{"compound": "FeIr5", "space_group": "Cm, #8", "method": "hybrid DFT (HSE06)", "magnetization M [Bohr magnetons per atom]": 0.64}